Calculated properties

compound; system; functional; remark; result
AlMe2Cl adsorbed on α-cristobalite SiO2(101) with 4.9 Si-CH3 per nm²; not dissociated, surface concentration 0.61E14 cm-2; rev-vdW-DF2//r²SCAN+rVV10; "not checked against measurements; counts from the monomer, though the vapour can be largely dimers"; adsorbate binding energy Eb (more negative = stronger binding) -0.27 eV
octafluorocyclobutane adsorbed on bare Ru(0001); not dissociated, surface concentration 0.99E14 cm-2; r²SCAN+rVV10; this method missed its lab check; adsorbate binding energy Eb (more negative = stronger binding) -0.44 eV
TiCl4 adsorbate on the (110) face of fluorinated rutile GeO2, 5.6 terminal F/nm² and 5.6 bridging F/nm²; not dissociated, surface concentration 0.93E14 cm-2; r²SCAN+rVV10; "not checked against measurements; depends on the slab's thickness"; adsorbate binding energy Eb (more negative = stronger binding) -0.40 eV
Si3H8 on the Ni/Si-terminated (111) facet of NiSi after preadsorption of 1.9 Cp rings per nm²; periodic surface cell of 1.54 square nanometres; RPBE//rev-vdW-DF2; the same calculation in rev-vdW-DF2 missed its lab check on clean surfaces; adsorption energy ΔE_ads (exothermic negative) 0.37 eV